compound	space group	system	theory	remark	result	experiment
Si2GeN4	P21/m	+2% [010] uniaxial strain	r2SCAN meta-GGA	-	theoretical min. direct gap 4.317 eV	-
InScGaAlS6	R3	-	GGA-PBEsol	-	ρ 3.848 g/cc; average distance from each atom to its closest neighbor 2.422 Å; unit-cell parameter a 6.266 Å; cell length c 17.09 Å; average distance from the S site to the atoms in its nearest-neighbour shell 2.486 Å	-
CsSnI2Br perovskite	P4/mmm	P4/mmm configuration	GGA-PBEsol	-	volume per atom 43.5 A^3/atom	-
BaSrHf2O6 (barium strontium hafnium oxide)	P4/mmm	ε_biax = +0.8% in the (110) plane	PET-OMAD-S (machine-learned potential)	-	volume per atom 14.2 A^3/atom	-
NbCrCN	P3m1	ε_biax = +1% in the (11-20) plane	SevenNet-l3i5 (machine-learned potential)	-	energy difference ΔE with respect to the unstrained lattice 4.226 meV atom⁻¹; mean in-plane stress (negative in compression) 3.312 GPa	-
SnGeC12	R3m	-	GFN1-xTB (tight binding)	-	elastic stiffness c33 713.8 GPa; elastic stiffness c44 94.67 GPa; νH 0.274; vL (polycrystal) 10.44 km/s; polycrystalline transverse sound velocity 5.826 km/s; elastic Debye temperature θD 986.8 K	-
Ba2SrZr3O9	Amm2	-	r2SCAN meta-GGA	doubtful	directionally averaged hole effective mass (harmonic mean) 1.310 m₀	-
PbGeSSe	Amm2	-	rev-vdW-DF2	-	theoretical band-gap energy 0.71 eV	-
NaAgCl2	P4/mmm	+0.8% biaxial strain in the (110) plane	GGA-PBEsol	-	lowest zone-centre optic mode frequency (negative when imaginary) 49.97 cm-1; average high-frequency dielectric constant 3.978; mean long-wavelength refractive index 1.995	-
Cs2Zn3N2Te	P6/mmm	-	SevenNet-l3i5 (machine-learned potential)	-	elastic stiffness c11 86.56 GPa; elastic stiffness c12 62.68 GPa; elastic stiffness c13 -2.73 GPa; elastic stiffness c33 21.78 GPa; elastic stiffness c44 -2.30 GPa	-
cubic spinel zinc indate	-	-	DFT-LDA	doubtful: it includes the strain energy of another functional's geometry	formation energy per atom -1.73 eV/atom	-
Ga2B2N3As	Pmm2	-	r2SCAN+rVV10	doubtful	directionally averaged hole effective mass (harmonic mean) 1.409 m₀	-
Al5GaP6 (aluminum gallium phosphide)	P31m	ε_biax = +0.8% in the (0001) plane	GFN1-xTB (tight binding)	-	energy difference ΔE with respect to the unstrained lattice 1.282 meV atom⁻¹; mean in-plane stress (negative in compression) 1.138 GPa	-
NaLi2F3 (sodium lithium fluoride)	P2/m	-	GGA-PBEsol	-	unit-cell parameter a 5.217 Å; lattice parameter b 3.000 Å; cell length c 7.379 Å; ρ 2.699 g/cc; average distance from each atom to its closest neighbor 2.088 Å; ∠(a, c) of the conventional cell 90.13 °	-
LaPdSb2 (lanthanum palladium antimonide)	P4/nmm	using the LaAgSb2 cell parameters	r2SCAN meta-GGA	-	theoretical band-gap energy 0.00 eV	-
14H-carborundum	-	-	DFT-LDA	-	formation energy per atom -0.26 eV/atom	SiC (phase not stated): formation enthalpy -15 kcal/mol, or -0.325 eV/atom (298 K)